Simulation summary

r2SCAN+rVV10 gives MeOH adsorbed on Si(100)-(2×1), with one Br on each dimer atom (0.85 intact molecules per nm²) a surface deformation energy of 0.00 eV, an adsorbate deformation energy of 0.00 eV, an adsorbate-slab interaction energy, excluding deformation energies of -0.27 eV, a ΔEc,nl on adsorption (nonlocal dispersion term) of -0.12 eV, a ZPE change on adsorption of 0.03 eV and a maximum harmonic frequency of the adsorbate of 3770 1/cm.

r2SCAN+rVV10 predicts that hexafluorobutadiene adsorbed on bare TiN(111), ending in Ti (1.08 intact molecules per nm²) (remark: the slab's magnetism is unchecked; the slab's magnetism is probably much exaggerated; at best metastable, as a reacted form is lower in r2SCAN+rVV10) has a surface deformation energy of 0.03 eV, an adsorbate deformation energy of 0.14 eV, an adsorbate-slab interaction energy, excluding deformation energies of -0.75 eV and a ΔEc,nl on adsorption (nonlocal dispersion term) of -0.38 eV.

r2SCAN+rVV10 predicts that C₂H₆/β-Si₃N₄(0001) (clean surface) (0.67 intact molecules per nm²) (remark: the surface is metastable, as it has a lower form; at best metastable, as a reacted form is lower in r2SCAN+rVV10) has a surface deformation energy of 0.11 eV, an adsorbate deformation energy of 0.13 eV, an adsorbate-slab interaction energy, excluding deformation energies of -0.81 eV and a ΔEc,nl on adsorption (nonlocal dispersion term) of -0.20 eV.